Computed values

formula; case; theory; remark; +1/0 CTL referenced to the 4H-SiC VBM [eV]
O vacancy near the interface of SiO2 on polar 4H-SiC surfaces; depth 5.3 Å in a-SiO2 from interface 2 with the C face (000-1) of 4H-SiC, site with 2 Si neighbours; r2SCAN meta-GGA; "one site in one model; one charge is only metastable; the same calculation in HSE06 missed its lab check"; -0.57